Formula	Symmetry	Case	Method	Remark	net spin magnetisation per cell [Bohr magnetons]	Maximum spin magnetic moment on a single atom [Bohr magnetons]
antifluorite dilithium oxide	-	Sn substitutional on Li, 3.12% Sn doping	SCAN+rVV10	-	1	0.252
C3 Sc4	I$\bar{4}$3d	Fe substitutional on Sc, site fraction 1/16	PBEsol	-	0.926	0.798
Br2 Cl4 Rb2 Ti1	I4/mmm	S substitutional on Cl, site fraction 1/16	r2SCAN	-	1	0.553
Al1 La3 Mn1 S7	P6$_3$	Lu substitutional on La, site fraction 1/6	r2SCAN	not the ground state	10	4.386